Simulation summary

We ran LAK on r2SCAN geometries on an O atom (bonded to 1 In, 1 Ga and 2 Zn at 1.93 to 2.20 Å) in amorphous InGaZnO4 (cooled at 270 K/ps) (defect-free, quenched sample 7) (remark: such values missed their lab check; a learned potential made the glass) and found that its C_Q (e²qQ/h) of ¹⁷O is 4.07 MHz.
We ran DFT-LDA on polar orthorhombic (Pca21) HfO2 with Gd on 12.5% of the cation sites and Ta on 12.5% of the cation sites (stress-free, one quasi-random Hf24Gd4Ta4O64 cell) and found that its mean static dielectric constant at fixed strain is 22.9, its static relative permittivity εr along the long axis a at constant strain is 20.3, its static dielectric tensor component ε22 at constant strain is 25.5 and its ε33^S (static, polar axis c) is 22.7.